Calculated properties

formula, symmetry, functional, "orbital moments (spins along c, Fe) [μB]", "orbital moments (spins along [110], Fe) [μB]"
FeSbO4, I-4m2, r²SCAN with spin–orbit coupling, 0.018, 0.015